DFT results

The point defect Na_Si in pentatitanium trisilicide (Ti5Si3) (space group P63/mcm) was studied in DFT-r2SCAN, where its magnetic moment of Na equals 0.04 μB, its relaxation volume equals 9.1 Å³, its shortest Na-Ti distance equals 2.68 Å and its shortest Na-Si distance equals 2.95 Å.
Diffusion of interstitial Na in tantalum disilicide (TaSi2) (space group P6222) was studied in DFT-r2SCAN, where its magnetic moment of Na (in the lowest state) equals 0.0 μB, its relaxation volume (in the lowest state) equals 23.9 Å³, its shortest Na-Si distance (in the lowest state) equals 2.31 Å and its shortest Na-Ta distance (in the lowest state) equals 2.54 Å.